formula; space group; case; method; result
La₆Rh₂IrPt; R3; 193Ir Mössbauer spectrum; r2SCAN; δ(Ir) relative to metallic Ir 3.57 mm/s
CaIrAl₂; Pnma; 193Ir Mössbauer spectrum; r2SCAN; δ(Ir) relative to metallic Ir 0.91 mm/s
CsIrPbH6; P3m1; 193Ir Mössbauer spectrum; r2SCAN; δ(Ir) relative to metallic Ir 0.49 mm/s
CaIr2Al5; Immm; 193Ir Mössbauer spectrum; r2SCAN; δ(Ir) relative to metallic Ir 1.37 mm/s
Zr₄IrZn; I422; 193Ir Mössbauer spectrum; r2SCAN; δ(Ir) relative to metallic Ir 2.24 mm/s
Rh₂Ir; I4/mmm; 193Ir Mössbauer spectrum; r2SCAN; δ(Ir) relative to metallic Ir 0.56 mm/s
PtIrO₄; P2/m; 193Ir Mössbauer spectrum; r2SCAN; δ(Ir) relative to metallic Ir -0.88 mm/s
Ta₂NiIr; I4/mmm; 193Ir Mössbauer spectrum; r2SCAN; δ(Ir) relative to metallic Ir 1.46 mm/s
PtIrTe3; R-3m; 193Ir Mössbauer spectrum; r2SCAN+rVV10; δ(Ir) relative to metallic Ir -0.30 mm/s
NbIr2Te6; C2/m; 193Ir Mössbauer spectrum; r2SCAN+rVV10; δ(Ir) relative to metallic Ir -0.58 mm/s
TaNbRhIr; I-4m2; 193Ir Mössbauer spectrum; r2SCAN; δ(Ir) relative to metallic Ir 1.30 mm/s
ScTiIr₂; P4/mmm; 193Ir Mössbauer spectrum; r2SCAN; δ(Ir) relative to metallic Ir 1.29 mm/s
TiCoIrAl; F-43m; 193Ir Mössbauer spectrum; r2SCAN; δ(Ir) relative to metallic Ir 1.29 mm/s
La₂IrPt; P-3m1; 193Ir Mössbauer spectrum; r2SCAN; δ(Ir) relative to metallic Ir 2.36 mm/s
TiCoIrSn; F-43m; 193Ir Mössbauer spectrum; r2SCAN; "δ(Ir) relative to metallic Ir 0.26 mm/s; ΔE_Q(Ir) 0.00 mm/s"
MoIr; P4/mmm; 193Ir Mössbauer spectrum; r2SCAN; δ(Ir) relative to metallic Ir 1.02 mm/s
RhIrPt₂; P4/nmm; 193Ir Mössbauer spectrum; r2SCAN; δ(Ir) relative to metallic Ir 0.09 mm/s
MoIr2Al8; Immm; 193Ir Mössbauer spectrum; r2SCAN; δ(Ir) relative to metallic Ir 0.38 mm/s
Y2Ir2Si2C; C2/m; 193Ir Mössbauer spectrum; r2SCAN; δ(Ir) relative to metallic Ir 0.54 mm/s
CaCoIrP₂; I-4m2; 193Ir Mössbauer spectrum; r2SCAN; δ(Ir) relative to metallic Ir -0.18 mm/s
Ti₂IrPd₅; Pbam; 193Ir Mössbauer spectrum; r2SCAN; δ(Ir) relative to metallic Ir 0.63 mm/s
Hf2ZrIr; Cmcm; 193Ir Mössbauer spectrum; r2SCAN; δ(Ir) relative to metallic Ir 2.58 mm/s
CoRh5Ir2; I4/mmm; 193Ir Mössbauer spectrum; r2SCAN; δ(Ir) relative to metallic Ir 0.58 mm/s
MgIrPtIn; F-43m; 193Ir Mössbauer spectrum; r2SCAN; "δ(Ir) relative to metallic Ir -1.04 mm/s; ΔE_Q(Ir) 0.00 mm/s"